formula & space group & case & method & remark & result & experiment \\
\hline
Sr2HfTiO6 & P4/mmm, No. 123 & 12 GPa & DFT (r2SCAN) & - & lattice constant a 3.950 Å; lattice constant c 7.839 Å; density 6.758 g/cm³; mean distance to the nearest neighbour 2.099 Å; shortest distance from Hf to its first shell of neighbours 1.975 Å; longest distance from Hf to its first shell of neighbours 2.032 Å & - \\
LaFe2 & Fd-3m, No. 227 & without spin polarization & DFT (PBEsol) & doubtful & energy relative to the ferromagnetic start 280.0 meV per Fe atom & - \\
WTiSe4 & P-6m2, No. 187 & - & DFT (PBEsol) & doubtful: it includes the strain energy of another functional's geometry & formation energy -0.77 eV per atom & - \\
B2 cobalt aluminide & Pm-3m, No. 221 & - & EAM (force field) & - & volume 10.9 Å³ per atom & - \\
Cr3Te4 & C2/m, No. 12 & ε_biax = -3% in the (010) plane & PET-OMat-S (machine-learned potential) & - & volume 23.9 Å³ per atom & - \\
BaSe (barium selenide) & Fm-3m, No. 225 & same cell size and shape as BaS & GW (G0W0@PBE) & - & computed smallest direct gap 2.952 eV & unstrained BaSe (NaCl type, Fm-3m): smallest direct gap = 3.66 eV (single crystal, 2 K, direct gap at X point) \\
PbHfO2S & P4/mmm, No. 123 & - & DFT (PBE) & without LO-TO splitting & highest zone-center phonon 454 cm⁻¹ & - \\
BaMnGe & P4/nmm, No. 129 & -2.4% biaxial strain parallel to (001), zero out-of-plane strain & CHGNet 0.3.0 (machine-learned potential) & - & energy relative to the unstrained cell 5.404 meV/atom; mean in-plane stress, positive in tension -0.991 GPa & - \\
TiNb2TaO8 & Pm, No. 6 & ε_biax = -1.6% in the (010) plane & DFT (PBEsol) & - & computed band gap 0.00 eV & - \\
GaBNP & P-6m2, No. 187 & 1 GPa & HSE06@PBE & - & computed smallest direct gap 1.436 eV & - \\
ZrSiO4 (zirconium orthosilicate) & Amm2, No. 38 & - & DFT (PBE) & - & electron effective mass 0.67 electron masses & - \\
VPd3 & I4/mmm & - & SevenNet-l3i5 (machine-learned potential) & - & volume 14.8 Å³ per atom & - \\